Calculated properties

According to LC-ωPBE-D3(BJ)/SMD//B3LYP-D4, the aqueous cleavage of the Si-O bond of Si(OSiH3)F2-OSiH3 (a cluster model of SiO2) by NH2O⁻ (3 further explicit waters, etchant at 1 mol/L, associative path) (remark: this method missed its lab check) has a ΔG of the product complex vs. separated reactants (25 °C) of -35.2 kJ mol⁻¹. At the ωB97M-V/C-PCM//B3LYP-D4 level, the splitting of the silicon model compound SiH$_2$(OH)-SiH$_3$ at the Si-Si bond by the OH⁻ anion in water (3 further explicit waters, etchant at 1 mol/L, associative path) (remark: this method missed its lab check) shows a ΔG of the product complex vs. separated reactants (25 °C) of -115.8 kJ mol⁻¹.